Computed values

orthorhombic MgCd₅Se₆ in No. 21 was studied in PBEsol+D3(BJ), where its volume per atom equals 27.5 A^3/atom.
Within r2SCAN meta-GGA, hexagonal Na₂AgAuSe₂ in No. 187 is found to have a volume per atom of 22.7 A^3/atom.